{"formula": "NbNiYO₅", "sg": "Pbam, No. 55", "xc": "r2SCAN+U", "total magnetic moment per atom [μB/atom]": 0.00}